When a tungsten atom occupying a hafnium lattice site in hafnium zirconium oxide (HfZrO4) (Cmmm) is calculated with DD-RSH-CAM (remark: a charge may not be stable; the carriers may be the host's own), the lowest stable charge is -3 e.
When ruthenium at an interstitial site in Al2SbAs (P-4m2) (ordered alloy) is calculated with r2SCAN+rVV10 with HSE06 band edges (remark: a lower state may be missing), the lowest stable charge is 0.00 e.
When palladium at an interstitial site in As2Se3 (C2/m) is calculated with DD-RSH-CAM (remark: a lower state may be missing; a further charge may be stable; this method missed its lab check), the lowest stable charge is 0.00 e.
When manganese at an interstitial site in tausonite (SrTiO3) is calculated with r2SCAN with HSE06 band edges (remark: a lower state may be missing; a further charge may be stable), the lowest stable charge is 1 e.